Calculated properties

Task: estimate the PBE result for Hf3VAlSi3 [Pm] (+3.6% uniaxial strain along [010]).
Answer: average DOS within approximately ±0.2 eV of the Fermi level 0.347 states/eV per atom